First-principles data

* BaLaFeTaO6 [I-4, no. 82]: DFT-r2SCAN calculated band gap 0.00 eV
* polar orthorhombic zirconium oxide, -3% biaxial strain in the (010) plane: MS1 calculated band gap 4.44 eV; vs observed: unstrained ZrO2 (phase not stated): band gap = 5.8 eV (indirect)
* WPtS2Se2 [Cm, no. 8]: optB88-vdW (remark: doubtful: it includes the strain energy of another functional's geometry) E_form -0.37 eV per atom
* ordered Al0.25In0.75Se [P1, no. 1], P1 order with 50% unlike pairs: rev-vdW-DF2 E_form -0.55 eV per atom
* MnOs6Ga [P-6m2]: MACE-MPA-0 (machine-learned potential) E_form 0.15 eV per atom
* MnCoSn2 [P6/mmm], spins parallel: v2-sregTM net magnetic moment μ 0.50 μB/atom
* intermetallic WCu8 [I4/mmm, no. 139], on the lattice of WNi8: PET-OMat-S (machine-learned potential) Hill-averaged shear modulus GH 59.09 GPa, aggregate Young's modulus Y (VRH) 164.4 GPa, elastic tensor component C11 375.7 GPa, elastic tensor component C12 146.9 GPa, elastic tensor component C13 237.1 GPa, elastic tensor component C33 269.7 GPa
* cubic perovskite barium titanium oxide, +3% shear strain between [001] and [110]: rigid-ion Morse (force field) E_strained − E_unstrained 4.702 meV atom⁻¹, σ_shear 3.917 GPa